We ran GGA-PBEsol on samarium molybdenum oxide (SmMoO$_4$) (I4$_1$/amd, No. 141) and found that its density of states within about 0.4 eV of the Fermi level is 1.475 states/eV per atom, its spin polarisation near the Fermi level is 89.26 % and its largest spin moment on one atom is 5.377 μB.
We ran HSE06 on C$_2$HfN$_2$Ti$_7$ (Pmm2, No. 25) and found that its density of states within about 0.4 eV of the Fermi level is 0.398 states/eV per atom.